First-principles data

Calculations on the etch step (*Si)2SiI2 + HI(g) → (*Si)SiI3 + *SiH (HI breaking the Si-Si back bond; once the site has reacted with 1 HI) on Si(100)-(2×1), with one H on each dimer atom (1.18 nm² cell) with transition-state theory on HSE06-D3(BJ)//r2SCAN+rVV10 with a ωB97M-V cluster correction (remark: r2SCAN+rVV10 missed its lab check on barriers) yield a log10 of the forward rate per vacant site (s⁻¹) from the gas at a reactant partial pressure of 1 Torr and 25 °C of -17.9, a log10 of the forward rate per vacant site (s⁻¹) from the gas at a reactant partial pressure of 1 Torr and 250 °C of -9.0, a log10 of the forward rate per vacant site (s⁻¹) from the gas at a reactant partial pressure of 1 Torr and 600 °C of -4.1, a log10 of the rate constant in s⁻¹ for passage from the adsorbed state through the TS at 25 °C of -11.6 and a log10 of the rate constant in s⁻¹ for passage from the adsorbed state through the TS at 250 °C of -1.4.
With binary-encounter-Bethe (BEB) theory on G0W0 levels//ωB97X-D3(BJ), we obtain for gaseous WHF2 (name: difluorohydridotungsten) (remark: not checked against measurements; a ground state's spin is unsure) a Maxwellian electron-impact ionization rate coefficient at Te = 2 eV of 2.7e-16 m³/s, a Maxwellian electron-impact ionization rate coefficient at Te = 3 eV of 1.9e-15 m³/s, a Maxwellian electron-impact ionization rate coefficient at Te = 5 eV of 1.1e-14 m³/s and a Maxwellian electron-impact ionization rate coefficient at Te = 10 eV of 5.5e-14 m³/s.
With rev-vdW-DF2, we obtain for an ordered monolayer of the phosphonic acid C7H9O3P (R-PO(OH)2 → RPO3H* + H*, R = benzyl, H* on a surface anion) on bare α-Al2O3(0001) (5.11 molecules per nm², 2 per cell) (remark: not checked against measurements; protons moved, so the layer isn't quite the equation's product; the molecules pull a cation off the surface, and may etch it) a reaction energy per molecule relative to the uncoated surface and gas-phase molecules (negative = favorable) of -3.42 eV and an area-normalised energy of reaction between the uncoated substrate and the vapour (negative when exothermic) of -17.5 eV/nm².
Calculations on the SiH3–Cl bond-breaking step SiH3Cl* → SiH3* + Cl* on Si-terminated NbSi2(10-12) with 3.9 N(CH3)2 nm⁻² preadsorbed (1.53 nm² cell) with r2SCAN+rVV10//rev-vdW-DF2 (remark: the same calculation in rev-vdW-DF2 missed its lab check on clean surfaces' barriers; the layer rearranges into a higher form than its reference, and a lower one may exist; only an estimate, as no saddle converged; it binds differently on the clean surface) yield a transition-state energy relative to that on the clean surface, both referenced to the gas phase of 0.63 eV.
Calculations on penetration of atomic carbon into the aluminum-terminated (110) surface of Al3Ta (1.4 C atoms/nm², from its most stable site on the surface to that up to 2.15 Å deep) with rev-vdW-DF2 + harmonic transition-state theory (remark: not checked against measurements) yield a common logarithm of the first-order rate constant (s⁻¹) at 200 °C of 2.0, a common logarithm of the first-order rate constant (s⁻¹) at 300 °C of 4.0 and a common logarithm of the first-order rate constant (s⁻¹) at 400 °C of 5.3.
With r2SCAN + T-matrix and Boltzmann transport, we obtain for the point defect Cr(i) in 4H-SiC (4H polytype, charge +1, 1 unpaired electron, no free-carrier scattering, 1e20 defects/cm³, 300 K, relaxation-time approximation) (remark: this method missed its lab check on dopants that give free carriers; the defect's scattering is probably a little low; leaves out scattering by the defect's spin or reorientation) a phonon frequency at 50% cumulative lattice thermal conductivity of 3.3 THz and a MFP below which phonons contribute 50% of the lattice thermal conductivity of 1000 nm.
Calculations on Sn on Ga's site next to Zn on Ga's site in InGaZnO4 [P2/m] (Ga and Zn ordered in rows, charge +1, spin 1/2, about C1 symmetry, nucleus: O with 1 Ga at 1.94 Å and 2 Zn at 2.06 to 2.11 Å, with the most spin) with r2SCAN on HSE06 geometries (remark: in a test radical the isotropic part was over 25% off the all-electron value) yield a ¹⁷O A_iso of -71.8 MHz and an electron–nuclear dipolar coupling constant T for ¹⁷O (A∥ = A_iso + 2T) of -84.1 MHz.
With GGA-PBEsol, we obtain for the band of the symmetric C-H stretch of CH2 bonded to C and Ru (one mode per cell) at the reacting site after the step Pt(MeCp)Me3 → C9H15Pt* + H* (Pt(MeCp)Me3 dissociates at a C-H bond of the ring's methyl) on Ru(0001) (clean) (1.0 nm² cell) (remark: such values missed their lab check in r2SCAN+rVV10; the product may have lower forms) an ω_harm of 2981 cm^-1.
Calculations on an O atom (bonded to 1 In, 1 Ga and 1 Zn at 1.86 to 2.06 Å) in amorphous InGaZnO_x (In/Ga/Zn molar ratio 2/3/1) (defect-free, quenched sample 5) with LAK on r2SCAN geometries (remark: such values missed their lab check; a learned potential made the glass) yield a ¹⁷O quadrupolar coupling constant C_Q of 4.29 MHz.
Calculations on antipolar orthorhombic (Pbca) HfO2 with Gd on 6.25% of the cation sites and compensating vacancies on 1.56% of the O sites (clamped to the polar phase's (001) plane at -3% biaxial strain, in its own lowest orientation, one quasi-random Hf30Gd2O63 cell) with LDA (remark: not checked against measurements) yield a shortest cell edge in the pseudocubic setting of 4.846 Å, a middle pseudocubic lattice parameter of 5.043 Å and a longest pseudocubic lattice constant of 5.248 Å.
Calculations on gaseous ZrCl4(NCMe) (name: (acetonitrile)tetrachlorozirconium) with ωB97M-V//ωB97X-D3(BJ) (remark: not checked against measurements) yield a VDE of the anion after isomerisation of 3.39 eV.
Calculations on an O atom (bonded to 2 O) of intact adsorbed O3 on bare Ge(100), with buckled dimers (p(2×2)) (coverage 0.78 per nm²) with PBEsol ΔSCF on r2SCAN+rVV10 geometries (remark: at best metastable, as a reacted form is lower; less sure, as electrons probably drifted into a level that the hole pulls down) yield a BE(O 1s) relative to E_vac of the surface prior to adsorption (single-line experimental calibration) of 537.96 eV.
Calculations on a free-standing (-111) film of 6 cation layers cut from monoclinic (P21/c) ZrO2 (bare, doped with 2 Nd for Zr and 1 O vacancy per 44 Å² cell, dopants in the outermost cation layer) with LDA on r2SCAN+rVV10 geometries (remark: the same calculation in r2SCAN+rVV10 missed its lab check) yield an energy of segregation from the centre of the film (negative if favourable) of -1.172 eV per Nd.
Calculations on an O atom (bonded to 2 Si at 1.65 to 1.66 Å with an angle of 140°; 2.6 Å from the defect's centre; 2.9 Å into the amorphous SiO2 from the Si/SiO2 interface at the channel's upper face) at an O vacancy (charge 0; 2.2 Å into the amorphous SiO2 from the Si/SiO2 interface at the channel's upper face) in a stack of ZrO2/SiO2 (IL)/Si(001) with r2SCAN ΔSCF on HSE06 geometries (remark: atoms' shifts narrowly missed their lab check; one small model of the interface) yield an O 1s BE shift vs. the mean BE inside defect-free a-SiO2 on the channel's top surface of -0.37 eV.
With HSE06, we obtain for N substituting for O, with F added, near the a-SiO2/a-InGaZnO4 interface (3.0 Å into the amorphous InGaZnO4 from interface 1) (remark: one site in one model; its depth differs with its charge; this method missed its lab check) a 14N isotropic hyperfine interaction at the main spin-bearing atom, charge state +1 of 40.6 MHz.
With transition-state theory on r2SCAN+rVV10, we obtain for a single W adatom at a B step (with a triangular microfacet) of Os(0001) (remark: this method missed its lab check on barriers; the prefactor is assumed, and may be tenfold off) a Γex per path for step descent at 25 °C of 2.8e-05 s⁻¹, a Γex per path for step descent at 100 °C of 0.071 s⁻¹, a Γex per path for step descent at 250 °C of 550 s⁻¹ and a Γex per path for step descent at 400 °C of 79000 s⁻¹.
With r2SCAN with semicore states, we obtain for a Ga atom (bonded to 4 O at 1.79 to 1.87 Å) in amorphous gallium zinc oxide with an atomic Ga:Zn ratio of 2:1 (defect-free, quenched sample 5) (remark: such values missed their lab check; a learned potential made the glass) a ⁷¹Ga quadrupolar coupling constant C_Q of -22.2 MHz.
Calculations on vacancy-mediated Zr diffusion in cubic OsAl [Pm-3m] (starting from Zr on Os's site and a vacancy of Os, whose lowest pair has Zr moved to Al's site, rich limits set by the pure elements or spontaneous vacancies, ignoring other compounds) with r²SCAN (remark: this method missed its lab check; an upper bound; diffusion in real samples may be far faster) yield an Ea for diffusion, equilibrium cv, Os-rich of 4.22 eV and an Ea for diffusion, equilibrium cv, Al-rich of 3.33 eV.
Calculations on an O atom (neighbours Ga at 1.88 Å (which has 4 O), Zn at 1.97 Å (4 O), In at 2.22 Å (6 O), Ga at 2.26 Å (5 O); 3.1 Å from the defect) at an O vacancy holding two H (charge 0; as two H on metals; the missing O was bonded to 2 Ga and 2 Zn; nearest metals Zn at 1.9 Å, Ga at 2.0 Å, Ga at 2.1 Å, Zn at 2.4 Å and Zn at 3.4 Å) in amorphous InGaZnO_x (In/Ga/Zn molar ratio 1/3/2) with LAK on r2SCAN geometries (remark: such values missed their lab check; a learned potential made the glass) yield a ¹⁷O quadrupolar coupling constant C_Q of -3.14 MHz and an electric-field-gradient (EFG) asymmetry η of 0.73.
With r²SCAN, we obtain for an additional gallium atom in the amorphous WO3 matrix (charge +3, mean over cells) (remark: a learned potential made the glass) a Bader charge of Ga at the start of migration of 2.05 e, an initial-state total magnetic moment for migration of 0.0 μ_B, a nearest-neighbor distance of Ga in the initial state of migration of 1.83 Å and a distortion energy of the amorphous matrix in the initial state of migration of 4.08 eV.
With LAK with a full core hole on r2SCAN geometries, we obtain for an O atom (of a hydroxyl; neighbours Zn at 1.99 Å (which has 4 O), In at 2.16 Å (6 O), Ga at 2.30 Å (5 O); H at 0.973 Å; 0.97 Å from the defect) at interstitial H (charge +1; as a hydroxyl; nearest metals Zn at 2.5 Å, In at 2.7 Å, Ga at 2.8 Å, Ga at 3.0 Å and In at 3.1 Å) in amorphous In-Ga-Zn oxide (In:Ga:Zn = 3:1:2) (1 eV broadening, energy scale calibrated to ZnO's measured peak) (remark: not checked against measurements; a learned potential made the glass; the structure isn't a minimum in HSE06) an O K-edge XANES peak cross-section (only peak) of 1.48 Mb.
With r²SCAN, we obtain for H diffusion along the coincidence interface of Ru(0001) with Ta-terminated WC-type TaN(0001) (matched at 16:13 surface cells, rotated by 13.9°, TaN strained by 2.2% and 2.2%) (remark: this method missed its lab check; an idealized interface) an energy of substitutional H above the most favourable H configuration there of 1.43 eV and a relative energy of interstitial H, referenced to the most stable H state there of 0.00 eV.
With GGA-PBEsol, we obtain for rs-GaN with 8.33 cation% Be and 8.33 cation% Ti (stress-free, one quasi-random Ga40Be4Ti4N48 cell) (remark: the same calculation in r2SCAN+rVV10 missed its lab check) a relative energy (wurtzite phase = 0) of 709.2 meV per formula unit.
With r2SCAN+rVV10//rev-vdW-DF2, we obtain for Ru(C2H5)Cl3 adsorbed on Al/Ru-terminated RuAl(110) (remark: the same calculation in rev-vdW-DF2 missed its lab check; the slab's lower magnetic state isn't used) an energy of formation from Ru(s), CH4(g), HCl(g) and H2(g) of -2.16 eV.
Calculations on Y-doped cubic SrTiO3 (Pm-3m) with 3.7% of the Sr sites substituted (6.2×10²⁰ cm⁻³) (periodic array of neutral dopants, at the undoped r2SCAN lattice, no spin-orbit coupling) with LAK on r2SCAN geometries (remark: not checked against measurements; forms that distort the whole host were lower) yield a ΔEV on doping (host-core aligned) of -0.024 eV, a band-unfolding weight of the VBM state of 99 %, an Y contribution to the valence band maximum of 0.1 %, a host-core-aligned shift of the conduction band minimum (CBM) with doping of 0.039 eV, a Bloch character retained by the conduction band edge of 100 % and an Y character of the CBM of 0.2 %.
With CCSD(T)//ωB97X-D3(BJ), we obtain for the gas-phase ion-pair formation e⁻ + TaCl3(OMe) → TaCl3⁻ + OCH3⁺ (rearranged) + e⁻ (remark: not checked against measurements; a ground state's spin is unsure) a 0 K thermochemical threshold energy of 10.36 eV.
With LAK on r2SCAN geometries, we obtain for a Zn atom (bonded to 4 O; 2.36 Å from the defect) at an O vacancy holding two H (charge 0; as two H on metals; the missing O was bonded to 4 Zn; nearest metals Zn at 2.0 Å, Zn at 2.1 Å, Zn at 2.4 Å, Zn at 2.8 Å and Zn at 2.9 Å) in amorphous gallium zinc oxide with an atomic Ga:Zn ratio of 1:5 (remark: such values missed their lab check; a learned potential made the glass; includes a lasting rearrangement of the glass) an electric quadrupole interaction constant C_Q(⁶⁷Zn) of 38.5 MHz.
Calculations on the (C(N)–Be(Al)) defect complex in wurtzite AlN (charge +1, spin 1/2, about Cs symmetry, nucleus: Al with 3 N at 1.86 to 1.88 Å and 1 C at 1.94 Å, 1.94 Å from the atom with the most spin) with PBEsol on HSE06 geometries (remark: this charge is never the stable one) yield a ²⁷Al quadrupolar coupling constant of 3.79 MHz and a net spin within the atom's Voronoi cell of 0.010 electrons.
With DD-r2SCAN, we obtain for the (V(Ga)–Te(P)) defect complex in cubic GaP (in its lowest form at each charge) (remark: not checked against measurements) a double acceptor level (2-/-) above Ev of 0.90 eV, a pressure coefficient of the (-1/-2) charge transition level with respect to the valence band edge of -12 meV/GPa and a pressure dependence of the (-1/-2) level depth below EC, d(EC − ET)/dP of -6 meV/GPa.
With GGA-PBEsol, we obtain for antipolar orthorhombic Pbca Hf0.5Zr0.5O2 with an erbium cation fraction of 6.25% and a compensating oxygen-vacancy concentration of 1.56% of O sites (clamped to the polar phase's (111) plane at -2% biaxial strain, in its own lowest orientation, one quasi-random Hf15Zr15Er2O63 cell) (remark: not checked against measurements) an energy above the polar Pca2_1 film of -10.9 meV per formula unit.
With r2SCAN+rVV10, we obtain for one adsorbed Pd atom on an Ag(100) substrate a dTS(ad–Ag), shortest, lowest-barrier hop of 2.56 Å, a hTS of the easiest hop (zero at the clean surface's outermost atom) of 1.89 Å, a Bader charge in the transition state (TS) of the easiest hop of -0.17 e and an absolute value of the Hirshfeld-projected spin moment on the adatom, easiest-hop TS of 0.00 μ_B.
Calculations on the gas-phase IrHF5···AlH3 adduct formed prior to ligand exchange to IrH2F4 and AlH2F (quartet) with r2SCAN-D4//ωB97X-D3(BJ) (remark: not checked against measurements; strong spin-orbit coupling is left out) yield a 298 K enthalpy referenced to the isolated reactants of -256.3 kJ/mol.